Computed values

compound & symmetry & system & method & result & experiment \\
\hline
orthorhombic CuLaTe₂ & Pnma & - & r²SCAN & magnetic moment 0.00 μ_B/atom & - \\
orthorhombic Ge₂PdY(001) surface & Immm & - & r²SCAN & surface energy σ 1.09 J/m^2 & - \\
tetragonal CoSb₂U & P4/nmm & - & r²SCAN & density 10.11 g/cm³; E_compound − E_competing phases -9 meV/atom; E_coh per atom 4.27 eV atom⁻¹; total DOS at the Fermi energy 0.58 per eV per atom & - \\
cubic AlOs₂Zr(111) surface & Fm3̄m & - & r²SCAN & surface energy σ 2.64 J/m^2 & - \\
annealed (1150 °C/0.001 s) Si stack of 40 nm at 6×10²⁰ P/cm³ over 1×10¹⁸ B/cm³ & - & - & r2SCAN solubility by mass action in a pair-diffusion simulation & active dopant concentration at zero depth 25.1 10¹⁹ cm⁻³ & - \\
cubic BePt & Pm3̄m & - & r²SCAN & magnetic moment 0.00 μ_B/atom & - \\
cubic BeIr(100) surface & Pm3̄m & another cut & r²SCAN & surface energy σ 2.67 J/m^2 & - \\
rhombohedral AlGaN₂ & R3m & - & HSE06+D3 & formation energy -1.10 eV atom⁻¹ & - \\
Sr3Pd2As2 & C2/m & - & r²SCAN & formation energy -0.86 eV atom⁻¹ & - \\
tetragonal HgN₂Th₂ & I4/mmm & - & r²SCAN & average surface energy γ_avg of the Wulff particle 0.91 J/m^2; flatness of the crystal's equilibrium form 1.56; elongation of the Wulff polyhedron 1; energy of formation of a 5 nm nanocrystal -1.341 eV atom⁻¹ & - \\
Ba2PdSb & Fm-3m & - & r²SCAN & density 6.17 g/cm³; E_compound − E_competing phases 251 meV/atom; E_coh per atom 3.49 eV atom⁻¹; total DOS at the Fermi energy 0.28 per eV per atom & - \\
cubic Ag₄BrCl₃ & Pm3̄m & - & r2SCAN+rVV10 & volume 21.5 Å^3/atom & - \\
Tl3OBr & P63/mmc & - & HSE06+D3 & formation energy -0.64 eV atom⁻¹ & - \\
orthorhombic bismuth orthophosphate & Pbcn & - & DD-r2SCANH with spin-orbit coupling & calculated Eg 4.61 eV & BiPO4 (phase not stated): band gap 3.7 eV \\
tetragonal Ca₂H₂Ru₃Sc₂ & I4/mmm & - & r²SCAN & density 5.71 g/cm³; E_compound − E_competing phases 117 meV/atom; E_coh per atom 4.35 eV atom⁻¹; total DOS at the Fermi energy 0.37 per eV per atom & - \\
trigonal Na₂P₂Th & P3̄m1 & face: (0 0 1) & r²SCAN & proportion of the equilibrium crystal habit covered by {0001} faces 51 % & - \\